Simulation summary

[r2SCAN] MoS3SeTa, nanosheet: D(E) averaged from about 0.4 eV below to about 0.4 eV above EF = 0.483 states/eV per atom, mixing energy relative to isostructural TaMoSe4 and TaMoS4 sheets = 8.964 meV/atom
[PBE] SrNbRu2Si2 (P4mm), Zr substituting for Nb, 1 in 4: D(E) averaged from about 0.4 eV below to about 0.4 eV above EF = 0.762 states/eV per atom
[rev-vdW-DF2] C2TaW (Pmm2), V(Ta)⁰ defect, 32-atom cell: D(E) averaged from about 0.4 eV below to about 0.4 eV above EF = 0.456 states/eV per atom
[PBE] BaSc4Si3 (P4/mmm), Mn(Sc) defect, 6.25% Mn: D(E) averaged from about 0.4 eV below to about 0.4 eV above EF = 0.786 states/eV per atom, spin polarization near the Fermi level = -1.51 %, total magnetic moment per cell = 2.712 μ_B, largest atomic spin magnetic moment = 3.644 μ_B